First-principles data

DFT-LDA gives monoclinic Au4 Cu3 Mn2 (C2/m, monoclinic) (remark: doubtful: it includes the strain energy of another functional's geometry) a formation enthalpy of 0.11 eV/atom.

r2SCAN meta-GGA gives trigonal Br1 O6 Rh1 Sr1 (P312, trigonal) a theoretical band-gap energy of 0.92 eV.

r2SCAN+D3(BJ) predicts that trigonal Se1 Sn2 Te5 Zr1 (P3m1, trigonal) has a formation enthalpy of -0.48 eV/atom.

r2SCAN meta-GGA predicts that triclinic Ag3 Cd2 Cu1 Ge2 S2 Te6 (P1, triclinic) has an average volume per atom of 28.7 Å³ per atom.

SevenNet-0+D3(BJ) (machine-learned potential) predicts that rhombohedral Ga1 In1 N2 (R3m, rhombohedral) (+3.6% shear, axes [11-20] and [1-100]) has an energy relative to the unstrained structure of 3.871 meV per atom and a shear stress component of 2.531 GPa.

HSE06+D3(BJ) gives triclinic C<sub>2</sub>H<sub>8</sub>ClNOGe (P-1, triclinic) a formation enthalpy of -0.24 eV/atom.

DFT (PBEsol) gives tetragonal C1 Cr2 Pt1 W1 (P4/mmm, tetragonal) (ε<sub>biax</sub> = +1% in the (001) plane) a net magnetization of 0.00 μB per atom.

HSE06 hybrid DFT gives BaMg2Si2O7 (C2/c) an effective mass of electrons of 0.42 m0.

HSE06 hybrid DFT gives orthorhombic Ag1 Na2 P1 (Cmcm, orthorhombic) a theoretical E<sub>g</sub> (direct) of 1.315 eV.

DFT-LDA predicts that N (Pa-3) has an average volume per atom of 16.7 Å³ per atom.

r2SCAN meta-GGA predicts that tetragonal Co1 Nb5 W4 (P4/mmm, tetragonal) has a theoretical band-gap energy of 0.00 eV.

r2SCAN meta-GGA predicts that rhombohedral Ga1 N2 Y1 (R-3m, rhombohedral) (remark: without LO-TO splitting) has a highest optical phonon frequency at Γ of 605 cm^-1.